Computed values

With HSE, we obtain for C<sub>12</sub>H<sub>16</sub>N<sub>2</sub>O<sub>12</sub> (P-1) a calculated lowest direct bandgap of 4.51 eV and a calculated SOC-corrected band gap of 4.45 eV.